2H-WS2 (P63/mmc) with V on 3.12% of the W sites (5.7×10²⁰ cm⁻³), bulk layered crystal, periodic array of neutral dopants, at the undoped r2SCAN+rVV10 lattice, no spin-orbit coupling by LAK on r²SCAN+rVV10 geometries (remark: not checked against measurements) → height of the conduction valley at 0.25 of the K-to-H distance above the conduction band minimum in the pristine host 0.163 eV, Δ energy of the conduction valley 0.25 of the way from K to H above the CBM, doped vs. undoped -0.031 eV
2H-WS2 (space group P63/mmc) with Hf replacing 4.17% of the W atoms (7.7×10²⁰ cm⁻³), layered bulk crystal, periodic neutral dopants, pristine r2SCAN+rVV10 cell, no SOC by r²SCAN on r²SCAN+rVV10 geometries (remark: not checked against measurements; its carriers just fill a band of the ordered array, and might be free in a random alloy) → height of the conduction valley at 0.25 of the K-to-H distance above the conduction band minimum in the pristine host 0.168 eV, Δ energy of the conduction valley 0.25 of the way from K to H above the CBM, doped vs. undoped 0.020 eV
2H-WSe2 (space group P63/mmc) with P replacing 2.08% of the Se atoms (6.7×10²⁰ cm⁻³), layered bulk crystal, periodic neutral dopants, pristine r2SCAN+rVV10 cell, no SOC by HSE06 on r²SCAN+rVV10 geometries (remark: not checked against measurements) → height of the conduction valley at 0.25 of the K-to-H distance above the conduction band minimum in the pristine host 0.256 eV, Δ energy of the conduction valley 0.25 of the way from K to H above the CBM, doped vs. undoped -0.031 eV, valence-band maximum minus the K valence-valley energy, undoped host 0.190 eV, doping-induced change in the energy separation between the valence band maximum and the valence valley at K 0.100 eV
2H-WS2 (space group P63/mmc) with F replacing 2.08% of the S atoms (7.7×10²⁰ cm⁻³), bulk van der Waals crystal, ordered neutral dopants, lattice fixed at undoped-host r2SCAN+rVV10 values, m (Cs) site, without spin-orbit coupling by TASK on r²SCAN+rVV10 geometries (remark: not checked against measurements; another form is close in energy, and other methods may prefer it) → height of the conduction valley at 0.25 of the K-to-H distance above the conduction band minimum in the pristine host 0.023 eV, Δ energy of the conduction valley 0.25 of the way from K to H above the CBM, doped vs. undoped -0.016 eV